First-principles data

Mg2CuAl in P4mm | EAM (force field) | bulk modulus: 60 GPa
Sr2Ca6IrPd in Fm-3m, neutral N interstitial, 40-atom cell | HLE17 | near-Fermi-level density of states (DOS, window half-width ≈ 0.4 eV): 0.747 states/eV per atom
PdNb2Se3S3 in Cm | r2SCAN+D3(BJ) | V/N: 21 Å3/atom
Pb3SSeTe in C2/m, (100) surface, 6.5 Å film | MS-B86bl (remark: doubtful: it includes the strain energy of another functional's geometry) | surface energy per unit area: 0.4 J/m²
Hf7ZrSi2C4 in Cm | DFT (r2SCAN) (remark: doubtful: two programs disagree under PBEsol) | lattice parameter c: 11.56 angstrom
Zr8N8Te3Se in Imm2 | PET-OMAD-S (machine-learned potential) | transverse elastic wave velocity in the polycrystal: 3.185 km/s | θD^el: 419.7 K
CaCu2AlS4 in I-42m, Cd substituting for Al, 1 in 4 | AM05 (remark: doubtful: it includes the strain energy of another functional's geometry) | ΔE_sub: 2.2 eV
KLi2F3 in I4/mmm | DFT (r2SCAN) | E_f: -3.1 eV/atom